Computed values

- Pt2VTa5 [P-4m2]: DFT-PBEsol crystallographic density Dx 16.98 g/cc, ⟨dNN⟩ 2.609 Å, unit-cell edge length a 5.112 Å, unit cell dimension c 5.037 Å, mean bond length at the V site for 14-fold coordination 2.954 Å, mean bond length at the Ta site for 14-fold coordination 2.956 Å
- BiSr4Li4Sb3 [I4mm]: DFT-HSE06 crystallographic density Dx 4.694 g/cc, ⟨dNN⟩ 3.044 Å, unit-cell edge length a 6.737 Å, unit cell dimension c 14.85 Å, mean bond length at the Bi site for 4-fold coordination 2.924 Å, mean bond length at the Sb site for 4-fold coordination 2.884 Å
- Al3TiAg3Co [P2]: DFT-PBEsol crystallographic density Dx 7.023 g/cc, ⟨dNN⟩ 2.602 Å, unit-cell edge length a 4.669 Å, b lattice parameter 5.671 Å, unit cell dimension c 4.730 Å, ∠(a, c) of the conventional cell 105.2 °
- RbCsBr2F2 [Cmcm]: DFT-HSE06 crystallographic density Dx 3.860 g/cc, ⟨dNN⟩ 2.571 Å, unit-cell edge length a 5.979 Å, b lattice parameter 19.99 Å, unit cell dimension c 5.992 Å, mean bond length at the Rb site for 5-fold coordination 2.949 Å
- Ge4Bi3SbS4Te6 [Cm]: rev-vdW-DF2 crystallographic density Dx 6.277 g/cc, ⟨dNN⟩ 2.821 Å, unit-cell edge length a 34.60 Å, b lattice parameter 4.136 Å, unit cell dimension c 7.163 Å, ∠(a, c) of the conventional cell 93.90 °
- MnV3Cr3Ru [Pmmm]: DFT-PBEsol crystallographic density Dx 8.094 g/cc, ⟨dNN⟩ 2.446 Å, unit-cell edge length a 2.876 Å, b lattice parameter 4.081 Å, unit cell dimension c 8.127 Å, mean bond length at the V site for 8-fold coordination 2.500 Å
- BaSr4Nb4O15 [P3m1]: DFT-HSE06 crystallographic density Dx 5.633 g/cc, ⟨dNN⟩ 2.055 Å, unit-cell edge length a 5.677 Å, unit cell dimension c 11.61 Å, mean bond length at the Ba site for 12-fold coordination 2.919 Å, mean bond length at the Sr site for 12-fold coordination 2.842 Å
- In3Zn6YLa2Mg3 [F222]: DFT-r2SCAN crystallographic density Dx 5.923 g/cc, ⟨dNN⟩ 2.714 Å, unit-cell edge length a 6.197 Å, b lattice parameter 11.37 Å, unit cell dimension c 18.72 Å, mean bond length at the La site for 16-fold coordination 3.473 Å
- AlTi5 [Cmmm]: DFT-r2SCAN crystallographic density Dx 4.375 g/cc, ⟨dNN⟩ 2.868 Å, unit-cell edge length a 4.070 Å, b lattice parameter 12.26 Å, unit cell dimension c 4.053 Å, mean bond length at the Ti site for 8-fold coordination 2.871 Å
- Sc4Fe2Si3Ge [Cm]: DFT-r2SCAN crystallographic density Dx 4.616 g/cc, ⟨dNN⟩ 2.496 Å, unit-cell edge length a 6.346 Å, b lattice parameter 8.289 Å, unit cell dimension c 6.346 Å, ∠(a, c) of the conventional cell 104.9 °
- MgAl2Se2S2 [C2]: DFT-HSE06 crystallographic density Dx 3.027 g/cc, ⟨dNN⟩ 2.333 Å, unit-cell edge length a 12.77 Å, b lattice parameter 5.281 Å, unit cell dimension c 5.332 Å, ∠(a, c) of the conventional cell 113.6 °
- A15 AuZr3: DFT-r2SCAN crystallographic density Dx 9.342 g/cc, ⟨dNN⟩ 2.836 Å, unit-cell edge length a 5.510 Å, mean bond length at the Zr site for 14-fold coordination 3.202 Å [lab value: a = 5.482 Å (A15)]
- In2Sc3LuF14 [Imm2]: DFT-r2SCAN crystallographic density Dx 4.494 g/cc, ⟨dNN⟩ 2.155 Å, unit-cell edge length a 6.649 Å, b lattice parameter 8.251 Å, unit cell dimension c 10.85 Å, mean bond length at the Sc site for 7-fold coordination 2.092 Å
- Cs2AgAuBr5Cl [Fmm2]: DFT-r2SCAN crystallographic density Dx 4.964 g/cc, ⟨dNN⟩ 2.734 Å, unit-cell edge length a 10.82 Å, b lattice parameter 11.64 Å, unit cell dimension c 10.68 Å, mean nearest-neighbor distance dNN(Cl) 2.356 Å
- LuScS3 [Pnma]: DFT-r2SCAN crystallographic density Dx 4.902 g/cc, ⟨dNN⟩ 2.588 Å, unit-cell edge length a 6.835 Å, b lattice parameter 9.924 Å, unit cell dimension c 6.314 Å, mean bond length at the Sc site for 6-fold coordination 2.685 Å
- LiCd2GaSe4 [I-42m]: DFT-PBEsol crystallographic density Dx 4.996 g/cc, ⟨dNN⟩ 2.492 Å, unit-cell edge length a 5.987 Å, unit cell dimension c 11.45 Å, mean bond length at the Cd site for 4-fold coordination 2.624 Å